First-principles data

Task: estimate the r²SCAN+rVV10 result for PtICl3 [C2/m].
Answer: conduction-band density-of-states effective mass 0.93 mₑ, 300 K effective density of conduction-band states NC 2.3e+19 cm^-3, energy separation between the two lowest conduction bands 0.31 eV, hole effective mass mh* 1.7 mₑ, hole density-of-states effective mass 1.7 mₑ and NV (300 K) 5.7e+19 cm^-3

Q: What does r2SCAN give for Cs3CuCd2F9 [C2/m]?
A: The conduction-band density-of-states effective mass is 7.5 mₑ, the 300 K effective density of conduction-band states NC is 5.2e+20 cm^-3, the energy separation to the next conduction band of the same spin is 1.89 eV, the hole effective mass mh* is 3.6 mₑ, the hole density-of-states effective mass is 4.9 mₑ and the NV (300 K) is 2.7e+20 cm^-3.

Q: What does r2SCAN give for Cr2Ra3H12 [P-3m1]?
A: The conduction-band density-of-states effective mass is 2.3 mₑ, the 300 K effective density of conduction-band states NC is 8.9e+19 cm^-3, the energy separation to the next conduction band of the same spin is 0.00 eV, the hole density-of-states effective mass is 20 mₑ, the NV (300 K) is 2.2e+21 cm^-3 and the spacing between the uppermost valence band and the next one of like spin is 0.00 eV.

Task: estimate the r²SCAN+U result for WTl3F7 [R3m].
Answer: conduction-band density-of-states effective mass 0.55 mₑ, 300 K effective density of conduction-band states NC 1e+19 cm^-3, energy separation to the next conduction band of the same spin 1.96 eV, separation between Ec↑ and Ec↓ 0.08 eV, hole effective mass mh* 1.8 mₑ and hole density-of-states effective mass 1.8 mₑ

Q: What does r²SCAN+rVV10 give for C6H6O2S [P21/c]?
A: The conduction-band density-of-states effective mass is 5.4 mₑ, the 300 K effective density of conduction-band states NC is 3.2e+20 cm^-3, the energy separation between the two lowest conduction bands is 0.00 eV, the hole effective mass mh* is 7.4 mₑ, the hole density-of-states effective mass is 7.7 mₑ and the NV (300 K) is 5.3e+20 cm^-3.

Q: What does r²SCAN+U give for Ti4Y3O12 [Pnma]?
A: The conduction-band density-of-states effective mass is 3.8 mₑ, the 300 K effective density of conduction-band states NC is 1.9e+20 cm^-3, the energy separation to the next conduction band of the same spin is 0.00 eV, the hole effective mass mh* is 48 mₑ, the hole density-of-states effective mass is 17 mₑ and the NV (300 K) is 1.7e+21 cm^-3.

Q: What does r2SCAN give for HgBiYO4 [C2/m]?
A: The conduction-band density-of-states effective mass is 2.3 mₑ, the 300 K effective density of conduction-band states NC is 8.9e+19 cm^-3, the energy separation between the two lowest conduction bands is 0.14 eV, the hole effective mass mh* is 1.6 mₑ, the hole density-of-states effective mass is 2.8 mₑ and the NV (300 K) is 1.2e+20 cm^-3.

Q: What does r²SCAN+rVV10 give for CdKSeF [P63mc]?
A: The conduction-band density-of-states effective mass is 0.26 mₑ, the 300 K effective density of conduction-band states NC is 3.3e+18 cm^-3, the energy separation between the two lowest conduction bands is 0.39 eV, the hole effective mass mh* is 0.84 mₑ, the hole density-of-states effective mass is 2.9 mₑ and the NV (300 K) is 1.2e+20 cm^-3.

Q: What does r²SCAN+rVV10 give for Sr2YInTe5 [Cmc21]?
A: The conduction-band density-of-states effective mass is 0.68 mₑ, the 300 K effective density of conduction-band states NC is 1.4e+19 cm^-3, the energy separation between the two lowest conduction bands is 0.27 eV, the hole effective mass mh* is 1.1 mₑ, the hole density-of-states effective mass is 1.7 mₑ and the NV (300 K) is 5.5e+19 cm^-3.

Q: What does r²SCAN+rVV10 give for MgCdTe2 [Pmn21]?
A: The conduction-band density-of-states effective mass is 0.17 mₑ, the 300 K effective density of conduction-band states NC is 1.7e+18 cm^-3, the energy separation between the two lowest conduction bands is 0.41 eV, the hole effective mass mh* is 0.79 mₑ, the hole density-of-states effective mass is 0.98 mₑ and the NV (300 K) is 2.4e+19 cm^-3.

Q: What does r2SCAN give for Ta7GdO19 [P-6c2]?
A: The conduction-band density-of-states effective mass is 5.2 mₑ, the 300 K effective density of conduction-band states NC is 3e+20 cm^-3, the energy separation to the next conduction band of the same spin is 0.00 eV, the separation between Ec↑ and Ec↓ is 0.03 eV, the hole effective mass mh* is 9.7 mₑ and the hole density-of-states effective mass is 10 mₑ.

Q: What does r²SCAN+U+rVV10 give for ordered Cs0.5Na0.5VBr4 [R-3]?
A: The conduction-band density-of-states effective mass is 10 mₑ, the 300 K effective density of conduction-band states NC is 7.9e+20 cm^-3, the energy separation to the next conduction band of the same spin is 0.00 eV, the separation between Ec↑ and Ec↓ is 0.91 eV, the hole effective mass mh* is 9.2 mₑ and the hole density-of-states effective mass is 9.9 mₑ.